Simulation summary

P63/mmc GaS(0001) on P63/mmc InSe(0001) by r2SCAN+rVV10 => ideal work of separation (W_sep) 0.207 J m⁻², minimum atom–atom distance between film and substrate 3.60 Å, interface dipole potential step ΔV -0.0481 eV